First-principles data

crystal & space group & system & functional & remark & result & experimental value \\
\hline
LiLa₂C₃O₉F & P6̄m2 & - & EV93 & - & average high-frequency dielectric constant 3.114; polarization-averaged long-wavelength refractive index 1.765; extraordinary minus ordinary refractive index -0.187 & - \\
rock-salt radium selenide & Fm3̄m & - & GAM & - & average high-frequency dielectric constant 4.866; polarization-averaged long-wavelength refractive index 2.206; extraordinary minus ordinary refractive index 0.000 & - \\
Sr₂AuO₂I & R3̄m & - & r²SCAN+D4 & - & average high-frequency dielectric constant 3.909; polarization-averaged long-wavelength refractive index 1.977; extraordinary minus ordinary refractive index 0.030 & - \\
SrZnW₂O₈ (strontium zinc tungsten oxide) & I4̄ & - & DFT-LDA & - & average high-frequency dielectric constant 4.378; polarization-averaged long-wavelength refractive index 2.092; extraordinary minus ordinary refractive index 0.001 & - \\
SrAl₂S₂Se₂ & Cccm & - & GGA-PBEsol & - & average high-frequency dielectric constant 5.262; polarization-averaged long-wavelength refractive index 2.294 & - \\
Rb₂InGaH₄ (rubidium indium gallium hydride) & Amm2 & using the K₂InGaH₄ cell parameters & GGA-PBEsol & doubtful: two programs disagree under PBEsol & average high-frequency dielectric constant 5.979; polarization-averaged long-wavelength refractive index 2.445 & - \\
Al5C3N & P63mc & -1.5% biaxial strain in the (10-10) plane & r²SCAN+D3(BJ)-ATM & - & average high-frequency dielectric constant 6.427; polarization-averaged long-wavelength refractive index 2.535 & - \\
Li₃BaSr₂P₃ (lithium barium strontium phosphide) & R32 & - & PBEsol+D3(BJ) & doubtful & average high-frequency dielectric constant 8.985; polarization-averaged long-wavelength refractive index 2.998 & - \\
K₂CaSn₂S₄ (potassium calcium tin sulfide) & C2/m & biaxial ε∥ = +2.4%, (100) plane & GGA-PBEsol & doubtful & average high-frequency dielectric constant 5.762; polarization-averaged long-wavelength refractive index 2.400 & - \\
Y2Ag2Se3S & Cm & at 4 GPa & r²SCAN+D3(BJ) & - & average high-frequency dielectric constant 7.447; polarization-averaged long-wavelength refractive index 2.729 & - \\
LiAgIn2Se2S2 & C2 & - & GGA-PBEsol & doubtful & average high-frequency dielectric constant 7.098; polarization-averaged long-wavelength refractive index 2.664 & - \\
InAlSe₂ (indium aluminum selenide) & Cc & - & GGA-PBEsol & doubtful & average high-frequency dielectric constant 10.97; polarization-averaged long-wavelength refractive index 3.312 & - \\
BeNaAgSiSe₄ & I4̄ & - & r²SCAN+D4 & - & average high-frequency dielectric constant 5.894; polarization-averaged long-wavelength refractive index 2.428; extraordinary minus ordinary refractive index -0.126 & - \\
YCuTeS & Cm & - & GGA-PBEsol & doubtful & average high-frequency dielectric constant 12.07; polarization-averaged long-wavelength refractive index 3.474 & - \\
InAlWO₆ (indium aluminum tungsten oxide) & P3̄1c & - & DFT-LDA & - & average high-frequency dielectric constant 5.111; polarization-averaged long-wavelength refractive index 2.261; extraordinary minus ordinary refractive index -0.116 & - \\
Ba₂Bi₂O₂Se₃ & C2/m & - & r²SCAN+D3(BJ) & - & average high-frequency dielectric constant 7.920; polarization-averaged long-wavelength refractive index 2.814 & - \\
SrNiTeO₆ & P312 & biaxial ε∥ = +2.4%, (0001) plane & PBEsol+U & - & average high-frequency dielectric constant 5.538; polarization-averaged long-wavelength refractive index 2.353 & - \\
MgHgS₂ (magnesium mercury sulfide) & Pmc2₁ & - & r2SCAN meta-GGA & - & average high-frequency dielectric constant 5.483; polarization-averaged long-wavelength refractive index 2.342 & - \\
moganite (silicon(IV) oxide) & - & - & GGA-PBEsol & - & average high-frequency dielectric constant 2.464; polarization-averaged long-wavelength refractive index 1.570 & SiO2 (amorphous): electronic permittivity = 2.25; SiO2 (cristobalite): refractive index = 1.487 (at 589 nm) \\
BaSr2Sb2 & P-3m1 & - & GGA-PBEsol & doubtful & average high-frequency dielectric constant 9.879; average lattice thermal conductivity at room temperature 1.542 W/m-K; basal-plane (⊥ c) lattice thermal conductivity at room temperature 1.644 W/m-K; phonon thermal conductivity along the c-axis at room temperature 1.336 W/m-K; average lattice thermal conductivity of the isotopically pure crystal at room temperature 1.544 W/m-K; polarization-averaged long-wavelength refractive index 3.143 & - \\
MgV₂S₆ (magnesium vanadium sulfide) & C2/m & - & r2SCAN meta-GGA & doubtful & average high-frequency dielectric constant 9.058; polarization-averaged long-wavelength refractive index 3.010 & - \\
Cs3HF2 & P-3m1 & - & GGA-PBEsol & - & average high-frequency dielectric constant 2.668; polarization-averaged long-wavelength refractive index 1.633; extraordinary minus ordinary refractive index -0.002 & - \\
Al₂ZrO₅ (aluminum zirconium oxide) & Cmcm & - & HLE16 & - & average high-frequency dielectric constant 3.334; polarization-averaged long-wavelength refractive index 1.826 & - \\
CsRbMg₃SiAs₄ & P2 & [010], [100] shear strain component = +1.5% & GGA-PBEsol & doubtful & average high-frequency dielectric constant 7.541; polarization-averaged long-wavelength refractive index 2.746 & - \\